Relaxed structures from a DFT study of a free-standing (111) film of 6 cation layers cut from monoclinic (P21/c) HfO2; bare, doped with 1 Ti for Hf per 49 Å² cell

They can include metastable forms, forms that only their symmetry keeps from distorting, and reference structures, such as a clean host or a free molecule. Many lattices were held, and may come from another functional. Learned potentials proposed many of the starting structures, and made any amorphous part.

A film (23 Hf, 48 O and 1 Ti atoms), relaxed in r2SCAN+rVV10:
72
Lattice="7.2621 0 0 -3.1046 6.6914 0 0 0 30.2" pbc="T T F"
O -1.13 6.05 7.003
O -0.319 1.195 7.341
O 1.76 5.359 7.269
O 3.468 2.041 7.528
Hf 5.186 0.636 8.019
Hf 1.628 1.052 7.952
Hf -0.116 4.829 8.197
Hf 3.179 4.067 8.279
O 1.272 3.189 8.609
O 5.228 4.091 8.66
O 0.168 6.609 9.125
O 3.079 5.906 9.278
O 5.481 1.614 9.779
O 1.104 0.942 9.981
O 3.26 3.355 10.205
O -0.133 4.376 10.392
Hf 5.267 3.394 10.715
Hf 1.356 2.909 10.832
Hf 6.507 0.223 11.001
Hf -0.465 6.446 11.114
O -2.356 5.465 11.44
O 1.511 6.521 11.64
O -0.452 2.2 11.837
O 2.35 1.496 12.101
O 1.841 3.946 12.534
O 4.663 3.222 12.778
O -0.4 5.564 13.048
O 3.475 6.645 13.217
Hf 1.575 5.675 13.578
Hf -2.303 5.176 13.651
Hf 2.812 2.524 13.804
Hf 6.202 2.03 13.889
O 4.304 1.066 14.253
O 0.908 2.15 14.439
O 3.106 4.478 14.654
O -1.357 3.755 14.927
O -1.832 6.242 15.343
O 0.963 5.517 15.619
O 6.266 1.144 15.84
O 2.87 2.24 16.023
Hf 0.973 1.269 16.391
Hf 4.359 0.781 16.478
Hf -0.886 4.825 16.619
Hf 2.492 4.322 16.69
O 0.594 3.348 17.055
O 4.468 4.44 17.219
O 2.503 0.085 17.5
O 2.213 6.04 17.751
O 4.833 1.813 18.17
O 0.36 1.105 18.448
O 2.563 3.461 18.626
O -0.832 4.536 18.825
Hf 4.536 3.566 19.145
Hf 0.671 3.087 19.261
Hf 5.823 0.388 19.446
Hf -1.227 6.59 19.584
O 4.183 5.606 19.874
O 0.796 6.662 20.071
O 6.072 2.379 20.28
O 1.684 1.698 20.508
O 1.009 4.113 20.976
O 3.92 3.403 21.146
O -1.193 5.864 21.603
O 5.918 0.155 21.657
Hf 0.906 5.949 21.966
Ti 4.199 5.057 22.056
Hf 2 2.7 22.236
Hf 5.558 2.243 22.271
O 3.709 1.289 22.733
O 0.208 2.252 22.942
O 2.411 4.673 22.926
O 5.104 4.037 23.197

A film (23 Hf, 48 O and 1 Ti atoms), relaxed in r2SCAN+rVV10:
72
Lattice="7.2621 0 0 -3.1046 6.6914 0 0 0 30" pbc="T T F"
O -1.142 6.067 6.976
O 1.749 5.377 7.242
O -0.33 1.214 7.312
O 3.457 2.058 7.5
Hf 1.617 1.069 7.923
Hf 5.175 0.654 7.991
Hf -0.127 4.845 8.169
Hf 3.168 4.085 8.251
O 1.262 3.206 8.58
O 5.218 4.105 8.631
O 0.157 6.625 9.097
O 3.074 5.926 9.246
O 5.467 1.629 9.752
O 1.095 0.959 9.953
O 3.249 3.379 10.177
O -0.145 4.391 10.364
Hf 5.257 3.41 10.687
Hf 1.347 2.925 10.803
Hf 6.497 0.238 10.973
Hf -0.475 6.463 11.087
O -2.365 5.482 11.413
O 1.503 6.529 11.61
O -0.461 2.214 11.808
O 2.348 1.515 12.068
O 1.824 3.957 12.51
O 4.655 3.239 12.751
O -0.411 5.592 13.025
O 3.464 6.658 13.192
Hf -2.311 5.193 13.628
Hf 1.566 5.687 13.551
Hf 2.804 2.536 13.778
Hf 6.194 2.046 13.859
O 4.3 1.08 14.225
O 0.903 2.154 14.41
O 3.096 4.487 14.627
O -1.356 3.773 14.893
O -1.855 6.248 15.334
O 0.955 5.536 15.596
O 6.255 1.178 15.818
O 2.864 2.242 16.001
Hf 0.964 1.287 16.371
Hf 4.36 0.787 16.45
Hf -0.901 4.822 16.599
Hf 2.481 4.333 16.666
O 0.584 3.362 17.022
O 4.463 4.415 17.195
O 2.504 0.084 17.481
O 2.243 6.06 17.715
O 4.819 1.8 18.173
O 0.354 1.129 18.424
O 2.536 3.481 18.59
O -0.842 4.517 18.815
Hf 4.513 3.544 19.132
Hf 0.666 3.096 19.268
Hf 5.828 0.403 19.43
Hf -1.175 6.603 19.536
O 4.248 5.629 19.84
O 0.824 6.606 20.041
O 6.033 2.366 20.342
O 1.7 1.686 20.462
O 3.722 3.448 21.023
O 0.98 4.077 21.008
O 5.951 0.065 21.604
O -1.14 5.925 21.632
Hf 4.206 5.13 21.978
Hf 0.93 5.944 21.974
Hf 2.083 2.662 22.197
Ti 5.739 2.178 22.285
O 3.822 1.289 22.651
O 0.225 2.037 22.845
O 5.315 3.736 23.024
O 2.384 4.612 22.998

A film (23 Hf, 48 O and 1 Ti atoms), relaxed in r2SCAN+rVV10:
72
Lattice="7.2621 0 0 -3.1046 6.6914 0 0 0 30.3" pbc="T T F"
O -1.12 6.04 7.012
O -0.308 1.185 7.349
O 1.77 5.349 7.278
O 3.479 2.03 7.537
Hf 5.197 0.626 8.028
Hf 1.639 1.042 7.961
Hf -0.105 4.818 8.205
Hf 3.19 4.057 8.288
O 1.284 3.178 8.617
O 5.24 4.078 8.667
O 0.178 6.598 9.134
O 3.093 5.897 9.284
O 5.49 1.602 9.789
O 1.116 0.932 9.99
O 3.271 3.348 10.214
O -0.122 4.364 10.4
Hf 5.279 3.383 10.722
Hf 1.368 2.898 10.84
Hf 6.518 0.211 11.01
Hf -0.453 6.435 11.124
O -2.343 5.453 11.448
O 1.523 6.506 11.648
O -0.44 2.188 11.846
O 2.366 1.487 12.107
O 1.85 3.933 12.544
O 4.675 3.21 12.786
O -0.389 5.556 13.058
O 3.487 6.631 13.225
Hf 1.587 5.661 13.589
Hf -2.291 5.162 13.659
Hf 2.826 2.514 13.812
Hf 6.214 2.018 13.897
O 4.317 1.053 14.26
O 0.922 2.131 14.443
O 3.118 4.466 14.664
O -1.344 3.742 14.936
O -1.822 6.225 15.355
O 0.974 5.503 15.63
O 6.281 1.128 15.846
O 2.881 2.228 16.029
Hf 0.989 1.254 16.39
Hf 4.372 0.767 16.483
Hf -0.882 4.815 16.634
Hf 2.506 4.311 16.705
O 0.597 3.331 17.057
O 4.476 4.418 17.231
O 2.522 0.08 17.51
O 2.225 6.03 17.763
O 4.852 1.803 18.166
O 0.386 1.089 18.456
O 2.563 3.449 18.642
O -0.823 4.539 18.832
Hf 0.651 3.06 19.233
Hf 4.544 3.537 19.168
Hf 5.835 0.388 19.457
Hf -1.182 6.622 19.605
O 4.221 5.592 19.878
O 3.924 0.011 20.106
O 6.074 2.362 20.279
O 1.68 1.734 20.556
O 0.927 4.128 20.947
O 3.916 3.343 21.17
O 5.979 0.122 21.649
O -1.149 5.912 21.618
Hf 0.904 6.019 22.049
Ti 1.73 2.906 22.095
Hf 4.187 5.144 22.066
Hf 5.483 2.274 22.324
O 3.913 1.147 22.898
O 0.279 2.295 22.869
O 2.264 4.623 22.938
O 5.199 3.965 23.288

A film (23 Hf, 48 O and 1 Ti atoms), relaxed in r2SCAN+rVV10:
72
Lattice="7.2621 0 0 -3.1046 6.6914 0 0 0 30.2" pbc="T T F"
O -1.131 6.063 7.014
O 1.757 5.371 7.281
O -0.322 1.204 7.353
O 3.465 2.054 7.54
Hf 5.182 0.649 8.031
Hf 1.625 1.064 7.963
Hf -0.118 4.843 8.209
Hf 3.175 4.08 8.29
O 1.268 3.201 8.62
O 5.225 4.105 8.671
O 0.164 6.623 9.137
O 3.073 5.918 9.291
O 5.478 1.628 9.789
O 1.101 0.954 9.993
O 3.258 3.368 10.215
O -0.137 4.391 10.404
Hf 5.264 3.408 10.724
Hf 1.353 2.923 10.842
Hf 6.502 0.236 11.013
Hf -0.47 6.461 11.127
O -2.361 5.479 11.452
O 1.506 6.538 11.652
O -0.455 2.215 11.845
O 2.349 1.513 12.11
O 1.838 3.963 12.543
O 4.661 3.238 12.789
O -0.407 5.586 13.064
O 3.469 6.661 13.232
Hf 1.57 5.687 13.592
Hf -2.308 5.19 13.665
Hf 2.809 2.542 13.813
Hf 6.198 2.05 13.894
O 4.301 1.082 14.262
O 0.907 2.159 14.437
O 3.105 4.491 14.668
O -1.356 3.771 14.937
O -1.866 6.236 15.376
O 0.957 5.539 15.624
O 6.258 1.204 15.855
O 2.866 2.253 16.031
Hf 0.976 1.28 16.388
Hf 4.358 0.803 16.472
Hf -0.888 4.815 16.645
Hf 2.509 4.35 16.714
O 0.629 3.378 17.076
O 4.472 4.413 17.259
O 2.528 0.076 17.493
O 2.243 6.099 17.717
O 4.778 1.889 18.209
O 0.366 1.103 18.401
O 2.625 3.509 18.653
O -0.897 4.486 18.828
Ti 4.492 3.521 19.071
Hf 0.657 3.076 19.263
Hf 5.838 0.404 19.445
Hf -1.2 6.571 19.54
O 4.199 5.621 19.834
O 0.825 6.597 20.029
O 6.142 2.331 20.258
O 1.717 1.679 20.443
O 3.977 3.363 20.988
O 0.997 4.076 20.968
O 5.916 0.099 21.634
O -1.143 5.907 21.586
Hf 4.203 5.13 21.972
Hf 0.909 5.909 21.953
Hf 2.024 2.635 22.205
Hf 5.589 2.236 22.256
O 3.726 1.267 22.678
O 0.271 2.095 22.891
O 2.358 4.6 22.932
O 5.205 3.918 23.186

A film (23 Hf, 48 O and 1 Ti atoms), relaxed in r2SCAN+rVV10:
72
Lattice="7.2621 0 0 -3.1046 6.6914 0 0 0 30.2" pbc="T T F"
O -1.151 6.074 6.985
O -0.339 1.22 7.323
O 1.74 5.384 7.253
O 3.448 2.064 7.511
Hf 1.608 1.075 7.934
Hf 5.166 0.661 8.002
Hf -0.136 4.852 8.179
Hf 3.159 4.091 8.262
O 1.253 3.212 8.591
O 5.209 4.113 8.643
O 0.147 6.632 9.108
O 3.064 5.932 9.258
O 5.458 1.636 9.764
O 1.085 0.965 9.964
O 3.241 3.384 10.188
O -0.153 4.398 10.375
Hf 5.247 3.418 10.699
Hf 1.338 2.931 10.813
Hf 6.488 0.244 10.984
Hf -0.485 6.468 11.098
O -2.374 5.489 11.425
O 1.493 6.536 11.621
O -0.47 2.221 11.818
O 2.337 1.52 12.08
O 1.822 3.965 12.517
O 4.646 3.246 12.763
O -0.42 5.592 13.035
O 3.455 6.665 13.202
Hf -2.32 5.202 13.646
Hf 1.557 5.691 13.559
Hf 2.795 2.546 13.787
Hf 6.185 2.053 13.866
O 4.286 1.084 14.23
O 0.893 2.172 14.418
O 3.085 4.497 14.644
O -1.37 3.775 14.909
O -1.866 6.253 15.346
O 0.943 5.532 15.602
O 6.246 1.189 15.82
O 2.856 2.255 16.009
Hf 4.347 0.793 16.44
Hf 0.953 1.303 16.38
Hf -0.897 4.817 16.613
Hf 2.468 4.34 16.681
O 0.599 3.37 17.048
O 4.454 4.42 17.219
O 2.493 0.088 17.471
O 2.248 6.081 17.705
O 4.774 1.819 18.151
O 0.359 1.175 18.419
O 2.496 3.494 18.649
O -0.799 4.51 18.809
Hf 4.575 3.559 19.133
Ti 0.766 3.122 19.253
Hf 5.834 0.451 19.4
Hf -1.206 6.622 19.496
O 4.204 5.64 19.832
O 0.8 6.68 20.018
O 6.056 2.397 20.26
O 1.65 1.737 20.404
O 0.966 4.082 20.84
O 3.876 3.406 21.097
O 5.896 0.144 21.623
O -1.175 5.939 21.566
Hf 0.863 5.963 21.914
Hf 4.163 5.19 22.014
Hf 1.974 2.678 22.165
Hf 5.537 2.277 22.263
O 3.679 1.273 22.671
O 0.22 2.151 22.869
O 2.252 4.647 22.892
O 5.169 3.972 23.215

A film (23 Hf, 48 O and 1 Ti atoms), relaxed in r2SCAN+rVV10:
72
Lattice="7.2621 0 0 -3.1046 6.6914 0 0 0 30.2" pbc="T T F"
O -1.127 6.073 7.006
O -0.315 1.22 7.342
O 1.764 5.382 7.27
O 3.473 2.063 7.53
Hf 5.19 0.659 8.02
Hf 1.632 1.075 7.954
Hf -0.11 4.852 8.199
Hf 3.184 4.09 8.28
O 1.278 3.212 8.61
O 5.234 4.111 8.66
O 0.174 6.631 9.128
O 3.089 5.93 9.275
O 5.482 1.634 9.781
O 1.11 0.964 9.983
O 3.265 3.383 10.206
O -0.128 4.398 10.394
Hf 5.273 3.415 10.714
Hf 1.363 2.932 10.833
Hf 6.513 0.243 11.001
Hf -0.457 6.469 11.118
O -2.347 5.487 11.442
O 1.519 6.537 11.642
O -0.446 2.22 11.836
O 2.361 1.522 12.099
O 1.842 3.967 12.538
O 4.668 3.243 12.777
O -0.394 5.596 13.057
O 3.479 6.663 13.218
Hf 1.583 5.695 13.584
Hf -2.298 5.195 13.651
Hf 2.816 2.546 13.808
Hf 6.207 2.049 13.883
O 4.308 1.086 14.252
O 0.915 2.163 14.434
O 3.111 4.496 14.658
O -1.337 3.778 14.916
O -1.839 6.252 15.351
O 0.989 5.546 15.647
O 6.267 1.172 15.833
O 2.877 2.26 16.029
Hf 0.972 1.287 16.391
Hf 4.371 0.802 16.48
Hf -0.885 4.834 16.617
Hf 2.502 4.343 16.71
O 0.594 3.368 17.048
O 4.478 4.41 17.202
O 2.521 0.097 17.486
O 2.284 6.096 17.791
O 4.848 1.783 18.195
O 0.346 1.103 18.42
O 2.555 3.472 18.612
O -0.85 4.544 18.825
Hf 4.531 3.551 19.142
Hf 0.643 3.066 19.253
Ti 5.748 0.4 19.391
Hf -1.241 6.625 19.524
O 4.151 5.668 19.83
O 0.883 6.666 19.986
O 6.067 2.317 20.236
O 1.734 1.713 20.456
O 0.964 4.089 20.972
O 3.915 3.41 21.109
O -1.138 5.935 21.533
O 5.912 0.137 21.602
Hf 0.928 5.951 21.926
Hf 4.201 5.202 22.016
Hf 2.003 2.686 22.218
Hf 5.569 2.258 22.264
O 3.723 1.278 22.692
O 0.253 2.102 22.892
O 2.331 4.665 22.948
O 5.237 3.973 23.194

A film (23 Hf, 48 O and 1 Ti atoms), relaxed in r2SCAN+rVV10:
72
Lattice="7.2621 0 0 -3.1046 6.6914 0 0 0 30.2" pbc="T T F"
O -1.155 6.083 7.006
O -0.343 1.242 7.345
O 1.741 5.395 7.268
O 3.447 2.072 7.532
Hf 5.164 0.67 8.023
Hf 1.604 1.086 7.951
Hf -0.134 4.862 8.195
Hf 3.164 4.105 8.275
O 1.259 3.224 8.607
O 5.216 4.104 8.645
O 0.154 6.636 9.128
O 3.079 5.943 9.269
O 5.428 1.622 9.8
O 1.087 0.979 9.973
O 3.24 3.429 10.209
O -0.149 4.404 10.385
Hf 5.257 3.418 10.702
Hf 1.34 2.944 10.813
Hf 6.5 0.238 11.01
Hf -0.456 6.486 11.125
O -2.331 5.51 11.447
O 1.508 6.505 11.664
O -0.45 2.212 11.815
O 2.365 1.563 12.057
O 1.785 4.032 12.552
O 4.65 3.242 12.73
O -0.341 5.61 13.058
O 3.409 6.621 13.195
Ti 1.535 5.642 13.474
Hf -2.322 5.193 13.63
Hf 2.82 2.549 13.794
Hf 6.183 2.018 13.856
O 4.292 1.083 14.201
O 0.911 2.127 14.371
O 3.125 4.49 14.594
O -1.358 3.763 14.865
O -1.838 6.248 15.298
O 0.991 5.518 15.477
O 6.272 1.176 15.797
O 2.87 2.253 15.971
Hf 0.98 1.284 16.333
Hf 4.363 0.767 16.376
Hf 2.502 4.341 16.615
Hf -0.874 4.824 16.554
O 0.607 3.367 16.983
O 4.483 4.437 17.153
O 2.526 0.08 17.423
O 2.222 6.054 17.657
O 4.817 1.804 18.099
O 0.374 1.112 18.371
O 2.564 3.494 18.564
O -0.829 4.533 18.764
Hf 4.54 3.547 19.081
Hf 0.679 3.091 19.206
Hf 5.818 0.401 19.366
Hf -1.191 6.604 19.492
O 4.208 5.626 19.807
O 0.817 6.633 19.998
O 6.077 2.362 20.217
O 1.71 1.697 20.422
O 0.991 4.09 20.933
O 3.911 3.389 21.074
O -1.152 5.913 21.542
O 5.907 0.118 21.591
Hf 0.9 5.931 21.926
Hf 4.193 5.169 22.001
Hf 5.556 2.255 22.248
Hf 1.999 2.669 22.185
O 3.716 1.267 22.675
O 0.241 2.107 22.86
O 2.321 4.639 22.933
O 5.212 3.949 23.194

A film (23 Hf, 48 O and 1 Ti atoms), relaxed in r2SCAN+rVV10:
72
Lattice="7.2621 0 0 -3.1046 6.6914 0 0 0 30.2" pbc="T T F"
O -1.14 6.06 6.994
O -0.326 1.208 7.328
O 1.753 5.369 7.257
O 3.461 2.051 7.517
Hf 1.62 1.063 7.942
Hf 5.179 0.646 8.006
Hf -0.122 4.838 8.185
Hf 3.171 4.077 8.267
O 1.266 3.2 8.598
O 5.222 4.096 8.647
O 0.163 6.618 9.113
O 3.078 5.918 9.262
O 5.473 1.621 9.767
O 1.099 0.953 9.972
O 3.253 3.372 10.196
O -0.14 4.384 10.382
Hf 5.261 3.401 10.698
Hf 1.353 2.922 10.83
Hf 6.501 0.23 10.989
Hf -0.47 6.457 11.101
O -2.361 5.472 11.425
O 1.508 6.525 11.625
O -0.461 2.207 11.829
O 2.353 1.506 12.087
O 1.819 3.947 12.538
O 4.655 3.227 12.764
O -0.409 5.597 13.039
O 3.471 6.65 13.208
Hf -2.308 5.18 13.628
Hf 1.568 5.693 13.573
Hf 2.816 2.512 13.803
Hf 6.189 2.04 13.872
O 4.324 1.075 14.238
O 0.908 2.123 14.435
O 3.098 4.47 14.634
O -1.318 3.779 14.888
O -1.884 6.236 15.334
O 0.975 5.597 15.612
O 6.205 1.171 15.863
O 2.928 2.194 16.007
Ti 4.476 0.792 16.444
Hf 1.033 1.267 16.371
Hf 2.504 4.337 16.65
Hf -0.863 4.854 16.586
O 0.617 3.361 17.001
O 4.478 4.436 17.18
O 2.509 0.088 17.468
O 2.225 6.098 17.646
O 4.77 1.774 18.065
O 0.354 1.114 18.39
O 2.552 3.526 18.6
O -0.835 4.522 18.784
Hf 4.533 3.538 19.083
Hf 0.668 3.083 19.22
Hf 5.811 0.389 19.374
Hf -1.198 6.601 19.501
O 4.199 5.615 19.814
O 0.812 6.618 20.009
O 6.048 2.344 20.205
O 1.71 1.695 20.43
O 0.961 4.074 20.956
O 3.905 3.383 21.082
O 5.9 0.109 21.601
O -1.162 5.909 21.562
Hf 0.889 5.922 21.938
Hf 4.186 5.162 22.011
Hf 1.984 2.662 22.198
Hf 5.539 2.247 22.253
O 3.707 1.259 22.686
O 0.226 2.096 22.865
O 2.311 4.63 22.942
O 5.199 3.937 23.206
